Formula & Space group & Case & Theory & Remark & Top optical phonon [cm⁻¹] \\
\hline
ZrAuAl intermetallic & F-43m & - & DFT (r2SCAN) & without LO-TO splitting & 255 \\
Pt8Sn intermetallic & I4/mmm & - & DFT (PBEsol) & without LO-TO splitting & 180 \\
Ta2NbIr & Fm-3m & - & PET-MAD-S 1.6 (machine-learned potential) & without LO-TO splitting & 231 \\
Sc6Pd4AlIn & I4/mmm & - & PET-OMat-S (machine-learned potential) & without LO-TO splitting & 260 \\
GdIr2Ga2 & I4/mmm & -2% uniaxial strain along [001] & hybrid DFT (HSE06) & without LO-TO splitting & 270 \\
BaPd2Pt2Ag intermetallic & Imm2 & - & DFT (r2SCAN) & without LO-TO splitting & 216 \\
Sc2Pd2Zn intermetallic & Immm & - & DFT (PBEsol) & without LO-TO splitting & 264 \\
Mo3Ni & Pm-3n & - & DFT-LDA & without LO-TO splitting & 314 \\